HSE06 hybrid DFT predicts that MgInNpCl6 [No. 163] has a theoretical band gap of 3.83 eV.